* the gas-phase ion-pair formation e⁻ + SiH2(NEt2) → SiH2⁻ + NEt2⁺ (rearranged) + e⁻: PBE0-D3(BJ)//ωB97X-D3(BJ) (remark: not checked against measurements) thermochemical threshold at 0 K 6.95 eV
* silicon-I, Ge interstitial defect, total magnetization (μB): 1 for q = +1, 0 for q = 0, metastable minimum for q = 0: r²SCAN (remark: one charge is never the lowest (negative U)) mass-weighted atomic displacement between the relaxed +1 and 0 charge states 6.24 amu^½ Å, maximum atomic displacement between charge states +1 and 0 0.71 Å
* SrTiO3-based perovskite alloy with 1 La on the Sr sublattice and 1 Al on the Ti sublattice per 4 formula units, lowest-energy config. found, film: (110), biaxial strain: +2%, SG P1, axes: pseudocubic with a ≤ b, single domain, const. strain, T = 0 K: r2SCAN+rVV10 with PBEsol's Born charges and ε∞ (remark: this method missed its lab check; functionals disagree on how polar it is; for one orientation of the dopants; the cell is polar, so this may be a frozen ferroelectric's response; omits the quantum motion that keeps real SrTiO3 non-polar) orientationally averaged static dielectric constant 142, static relative permittivity along the film normal 98.5, static κ along the a axis 150, static permittivity εb 144, zero-frequency relative permittivity for E ∥ c 131
* AlH(CH3)2* → Al(CH3)2* + H* on the Al-terminated θ-CuAl2(001) surface: rev-vdW-DF2 r(Al···H) of the scissile bond in the transition structure 2.59 Å, magnitude of the imaginary frequency at the transition state in the rigid-slab approximation 84 cm^-1, q_ads(TS), net Bader charge -0.61 e, ZPE(TS) − ZPE(reactant state) -0.06 eV
* vacuum-separated HfO2 (111) slab containing 5 cation layers and constructed from the monoclinic structure (space group P21/c), HCl uptake: 3 per 49 Å² per face: r2SCAN+rVV10 (remark: not checked against measurements; sensitive to the arrangement of H) effective CN in cation plane 1, counted from the surface of higher vacuum energy 6.5, effective CN in cation plane 2, counted from the surface of higher vacuum energy 6.7, effective CN in cation plane 3, counted from the surface of higher vacuum energy 6.8, effective CN in cation plane 4, counted from the surface of higher vacuum energy 6.7, effective CN in cation plane 5, counted from the surface of higher vacuum energy 6.6
* polar orthorhombic ZrO2 (space group 29) with cation-site Mg at 3.12% and compensating O vacancies on 1.56% of the O sublattice, (111) thin film under -2% biaxial strain, one quasirandom Zr31MgO63 supercell: LDA (remark: not checked against measurements) a-axis lattice parameter 5.161 Å, unit-cell dimension along the b axis 4.988 Å, c-axis lattice parameter 5.009 Å
* the gas-phase dissociative ionization e⁻ + CoCl2(OH) → CoCl2⁺ + OH + 2 e⁻: PBE0-D3(BJ)//ωB97X-D3(BJ) (remark: not checked against measurements) thermochemical threshold at 0 K 12.34 eV
* gaseous Mo(CO)(PF3), name: carbonyl(trifluorophosphine)molybdenum: binary-encounter-Bethe (BEB) theory on Hartree-Fock orbitals with an ωB97M-V threshold (remark: not checked against measurements; Hartree-Fock's electronic state may differ from DFT's; a ground state's spin is unsure) total electron ionization cross section at 50 eV 12.2 Å², total electron ionization cross section at 70 eV 13.5 Å², total electron ionization cross section at 100 eV 13.7 Å², total electron ionization cross section at 200 eV 11.6 Å², total electron ionization cross section at 500 eV 7.28 Å², total electron ionization cross section at 1000 eV 4.54 Å²
* polar orthorhombic (Pca21) Hf0.5Zr0.5O2 with W on 12.5% of the cation sites and compensating vacancies on 6.25% of the cation sites, stress-free, one quasi-random Zr14Hf12W4O64 cell, single domain, axis 1 the long one and 3 along the polarization as counted from fluorite: r²SCAN (remark: not checked against measurements; the polar phase is strongly distorted) piezoelectric coefficient e31 -1.94 C/m², piezoelectric coefficient e32 -0.99 C/m², piezoelectric coefficient e15 -0.38 C/m², piezoelectric coefficient e24 0.13 C/m²
* an adatom of F on free-standing monolayer 2H-MoTe2: HSE (remark: such sites, shapes and spins missed their lab check) h_F above the outer atomic plane (q = 0) 1.65 Å, Bader net charge on fluorine in charge state 0 -0.74 e, total spin magnetisation (q = -1) 0.0 μB, d_min(F–Te) in charge state -1 2.58 Å, h_F above the outer atomic plane (q = -1) 1.61 Å, Bader net charge on fluorine in charge state -1 -0.82 e
* Ir (iridium) [Fm-3m, no. 225], under (110)[1-10] shear, all other stress components relaxed: r²SCAN (remark: past the first instability in r2SCAN) bond length d of the most stretched Ir–Ir pair at a shear strain of 14% 2.829 Å, bond length d of the most stretched Ir–Ir pair at a shear strain of 17.5% 2.862 Å, bond length d of the most stretched Ir–Ir pair at a shear strain of 21% 2.896 Å, bond length d of the most stretched Ir–Ir pair at a shear strain of 24.5% 2.931 Å, bond length d of the most stretched Ir–Ir pair at a shear strain of 28% 2.968 Å, bond length d of the most stretched Ir–Ir pair at a shear strain of 29.8% 2.987 Å
* amorphous TiO2 with 4.1 OH per nm², reaction O-[C6H11]* + HfCl4 → O-HfCl3* + [C6H11]Cl at a full inhibitor layer of 3-hexyne (bound by hexyne + H* → C6H11*; 2.7 per nm²), less one molecule per cell,, 1.46 nm² cell: r2SCAN+rVV10 (remark: not checked against measurements; from a constrained structure, not a true saddle; one patch of a glass that a learned potential made) ΔE‡ relative to the separated reactants -0.12 eV, activation energy Ea referenced to the adsorbed state 2.12 eV
* isolated neutral S–Sb atom pair, head-on approach along the lowest potential curve found, at the stated c.m. energy: scalar-relativistic Hartree-Fock (remark: not checked against measurements) minimum interatomic separation R_min in a collision at 1 eV 1.885 Å, minimum interatomic separation R_min in a collision at 3 eV 1.789 Å, minimum interatomic separation R_min in a collision at 10 eV 1.612 Å, minimum interatomic separation R_min in a collision at 30 eV 1.387 Å, minimum interatomic separation R_min in a collision at 100 eV 1.084 Å, minimum interatomic separation R_min in a collision at 300 eV 0.819 Å
* amorphous Al2O3 with 7.2 OH per nm², reaction Ru(tmm)(CO)3 → Ru(tmm)(CO)2* + CO (Ru(tmm)(CO)3 = tricarbonyl(trimethylenemethane)ruthenium) at a full inhibitor layer of acetic acid (bound by AcOH + OH* → C2H3O2* + H2O; 5.4 per nm²), 1.11 nm² cell: HSE06-D3(BJ)//r2SCAN+rVV10 (remark: not checked against measurements; a higher saddle may lie on the way; a surface atom is drawn up, over an unknown barrier; an unconfirmed saddle; one patch of a glass that a learned potential made; the reference layer relaxed to a lower form; the slab has a lower form) ΔE‡ relative to the separated reactants 2.72 eV, activation energy Ea referenced to the adsorbed state 3.23 eV, ETS(inhibited) − ETS(uninhibited), each at its best site 1.97 eV
* aqueous cleavage of the Si-Si bond of SiH3-SiH3 (a cluster model of silicon) by water (helped by ethylenediamine), 3 additional explicit water molecules, 1 M etchant, associative mechanism: PBE0-D3(BJ)/SMD//B3LYP-D4 (remark: this method missed its lab check) ΔG(TS4) vs. separated reactants (2 H transfers, 25 °C) 62.4 kJ/mol, Gibbs energy ΔG of the post-reactive complex relative to the reactants at infinite separation (25 °C) -43.6 kJ/mol
* cubic scandium oxide [Ia-3, no. 206], P interstitial defect: HSE (remark: a lower state may be missing; this method missed its lab check) most positive stable charge 5 e
* free-standing InSe monolayer with an H adatom: r2SCAN+rVV10 (remark: the same atoms are lower as another defect; such values missed their lab check) charge-state transition level (+/0) referenced to the VBM 1.52 eV, charge-state transition level (+/0) under the CBM 0.55 eV, ε(+1/0) vs. vacuum -4.75 eV, charge-state transition level (0/-) referenced to the VBM 1.70 eV, charge-state transition level (0/-) under the CBM 0.38 eV, ε(0/-1) vs. vacuum -4.57 eV
* amorphous SiO2 with a surface OH density of 4.1 nm⁻², O atom (in a molecule with no bond to the surface; bonded to H and P; donating an H bond to O) of intact adsorbed BuPO3H2, adsorbate coverage of 0.69 per nm²: r2SCAN on r2SCAN+rVV10 geometries (remark: one small patch, and a learned potential made the glass; the surface is metastable, as it has a lower form) initial-state Bader charge of O (no core hole) -1.48 e, q_Bader(O) with the core hole (hole charge included) -1.03 e, ΔN_Bader of the adsorbate (core-hole state minus ground state, overestimates charge transfer) 0.10
* beta-silicon nitride, vacancy–C defect pair (Va_N–C_Si), lowest-energy structure taken separately for each charge: HSE (remark: not checked against measurements) charge-state transition level (3+/+) referenced to the VBM 0.78 eV, pressure coefficient of the (+3/+1) transition level relative to the valence band maximum -27 meV/GPa, pressure coefficient of the energy separation from the (+3/+1) level up to the CBM 40 meV/GPa
* monoclinic HfO2, space group P21/c, doped with indium (12.5% of cation sites) and containing 3.12% compensating oxygen vacancies, fully relaxed Hf28In4O62 supercell, one special quasi-random structure: r2SCAN+rVV10 (remark: not checked against measurements) ⟨ε∞⟩ 4.48
* Ga-substituted Al0.75Sc0.25N in the zinc blende structure, with a Ga cation site fraction of 25%, fully relaxed Al24Sc12Ga12N48 supercell, one special quasi-random structure: r2SCAN+rVV10 V per cation 23.10 Å³
* interstitial O2 in amorphous InGaZnO_x (In:Ga:Zn = 2:1:1), at the edge of a void, where it stays an S = 1 O2 molecule at net charge 0, one O with no metal neighbor and the other attached to Zn at 2.49 Å: HSE (remark: a learned potential made the glass; not checked against measurements, and a related check on crystals missed; one site in one model) charge-state transition level (0/-) under the CBM 0.41 eV
* subsurface B_i in RuAl(100) (Al termination), 1.4 B/nm², most stable site at a depth of 2.15–4.3 Å: RPBE on rescaled rev-vdW-DF2 geometries (remark: the same calculation in rev-vdW-DF2 missed its lab check on pure metals) absorption energy of B relative to BH3(g) − 3/2 H2(g) (negative = exothermic) 0.07 eV, energy relative to adsorbed B -0.74 eV
* bare W(110), reaction Mo(C6H6)2 → C12H11Mo* + H* (by C-H scission) at a full inhibitor layer of bis(dimethylamino)dimethylsilane (bound by SiMe2(NMe2)2 → SiC4H12N* + C2H6N*; 1.3 per nm²), less one molecule per cell,, 1.48 nm² cell, gas at 10 Pa: transition-state theory on rev-vdW-DF2//r2SCAN+rVV10 (remark: not checked against measurements; a structure isn't fully relaxed; with estimated vibrations) log10 of the reaction probability per impingement at T = 250 °C 0.0